DFT results

compound	symmetry	method	result
triclinic C₇H₇NO₃S	P1̄	r²SCAN+rVV10	average partial charge on carbon by Bader partitioning -0.02 e; average partial charge on hydrogen by Bader partitioning 0.11 e; average partial charge on oxygen by Bader partitioning -0.78 e; average partial charge on nitrogen by Bader partitioning 0.36 e; average partial charge on sulfur by Bader partitioning 1.36 e
tetragonal SrRhPtGa₂	I4̄m2	r2SCAN	average partial charge on strontium by Bader partitioning 1.41 e; average partial charge on rhodium by Bader partitioning -0.63 e; average partial charge on platinum by Bader partitioning -1.09 e; average partial charge on gallium by Bader partitioning 0.16 e
monoclinic Ba₂PdCu	P2₁/m	r2SCAN	average partial charge on barium by Bader partitioning 1.08 e; average partial charge on palladium by Bader partitioning -1.34 e; average partial charge on copper by Bader partitioning -0.83 e
triclinic RbKSnS₃	P1̄	r²SCAN+rVV10	average partial charge on rubidium by Bader partitioning 0.83 e; average partial charge on potassium by Bader partitioning 0.83 e; average partial charge on tin by Bader partitioning 1.55 e; average partial charge on sulfur by Bader partitioning -1.07 e
NbV2Pt	P42/mmc	r2SCAN	average partial charge on niobium by Bader partitioning 0.76 e; average partial charge on vanadium by Bader partitioning 0.73 e; average partial charge on platinum by Bader partitioning -2.23 e
orthorhombic Y₇CoSe₅	Cmc2₁	r2SCAN	average partial charge on yttrium by Bader partitioning 1.54 e; average partial charge on cobalt by Bader partitioning -2.63 e; average partial charge on selenium by Bader partitioning -1.62 e
cubic ordered Sr₀.₅Ca₀.₅Ge₂	F4̄3m	r2SCAN	average partial charge on strontium by Bader partitioning 1.34 e; average partial charge on calcium by Bader partitioning 1.36 e; average partial charge on germanium by Bader partitioning -0.68 e
orthorhombic Sc₅Ni₂Te₂	Pnma	r2SCAN	average partial charge on scandium by Bader partitioning 1.38 e; average partial charge on nickel by Bader partitioning -1.88 e; average partial charge on tellurium by Bader partitioning -1.56 e
BaCrTeO6	C2	r2SCAN	average partial charge on barium by Bader partitioning 1.72 e; average partial charge on chromium by Bader partitioning 2.07 e; average partial charge on tellurium by Bader partitioning 3.38 e; average partial charge on oxygen by Bader partitioning -1.19 e
orthorhombic LaYRh₆B₄	Pmmm	r2SCAN	average partial charge on lanthanum by Bader partitioning 1.49 e; average partial charge on yttrium by Bader partitioning 1.75 e; average partial charge on rhodium by Bader partitioning -0.46 e; average partial charge on boron by Bader partitioning -0.12 e
orthorhombic ErCoGa	Pnma	r2SCAN	average partial charge on erbium by Bader partitioning 1.46 e; average partial charge on cobalt by Bader partitioning -0.76 e; average partial charge on gallium by Bader partitioning -0.69 e
triclinic (UO₂)₂(C₂O₄)(OH)₂·2H₂O	P1̄	r²SCAN+rVV10	average partial charge on uranium by Bader partitioning 3.11 e; average partial charge on hydrogen by Bader partitioning 0.65 e; average partial charge on carbon by Bader partitioning 1.77 e; average partial charge on oxygen by Bader partitioning -1.14 e
tetragonal Sr₂Ag₃ZnGe₄	P4̄m2	r2SCAN	average partial charge on strontium by Bader partitioning 1.41 e; average partial charge on silver by Bader partitioning -0.44 e; average partial charge on zinc by Bader partitioning 0.15 e; average partial charge on germanium by Bader partitioning -0.41 e
tetragonal Sc₄Mg₃Co	P4/mmm	r2SCAN	average partial charge on scandium by Bader partitioning 0.99 e; average partial charge on magnesium by Bader partitioning -0.48 e; average partial charge on cobalt by Bader partitioning -2.54 e
hexagonal SrAu₄Zn₆	P6̄m2	r2SCAN	average partial charge on strontium by Bader partitioning 1.45 e; average partial charge on gold by Bader partitioning -0.96 e; average partial charge on zinc by Bader partitioning 0.40 e
monoclinic Pd₇Au₅	C2/m	r2SCAN	average partial charge on palladium by Bader partitioning 0.05 e; average partial charge on gold by Bader partitioning -0.07 e